* K2TeS3 in P21/c: HSE06 hybrid DFT (remark: doubtful: it includes the strain energy of another functional's geometry) E_form -0.80 eV/atom
* B2NP in #115, (100) facet, 4.3 Å slab: PBEsol+D3(BJ) (remark: doubtful: it includes the strain energy of another functional's geometry) surface energy 2.39 J/m^2
* ordered In0.75Ga0.25Se in #8, germanium substituting for indium (Ge_In) (site 3 of 3), 1 out of 12: r2SCAN+D3(BJ) (remark: doubtful) cell spin magnetic moment 0.111 μB, largest on-site spin moment 0.022 μB
* WSnS4 in Pmmn, sheet, 3 layers: r2SCAN+rVV10+SOC E_vac − EF 6.07 eV